Calculated properties

- As in Si(001) at −4% strain under H at Δμ = −0.2 eV: r2SCAN surface free energy 0.487 J/m^2, surface-clearing potential -1.02 eV, averaged surface stress 1.07 N/m, distance to the nearest boundary in the phase diagram 0.098 eV, segregation energy ΔE_seg -0.883 eV
- Ge incorporated in Si(001) at ε = −0.5% under Te exposure with Δμ(Te) = −0.7 eV: r2SCAN surface free energy 0.839 J/m^2, averaged surface stress -1.23 N/m, distance to the nearest boundary in the phase diagram 0.56 eV, segregation energy ΔE_seg -0.00603 eV
- NaCl-type ScSb: BEEF-vdW, for its lowest face surface energy 0.57 J/m^2, work function Φ 4.43 eV
- Bi in Ge(001) at −2% strain under Sb at Δμ = −0.42 eV: r2SCAN surface free energy 0.667 J/m^2, surface-clearing potential -0.800 eV, distance to the nearest boundary in the phase diagram 0.38 eV, segregation energy ΔE_seg -2.12 eV
- rhombohedral CaLu2CF4 (R-3m, rhombohedral): r²SCAN, for its lowest face surface energy 0.35 J/m^2
- tetragonal MgZrIr2Sb2 (P-4m2, tetragonal): r²SCAN, for its lowest face surface energy 1.26 J/m^2, work function Φ 4.35 eV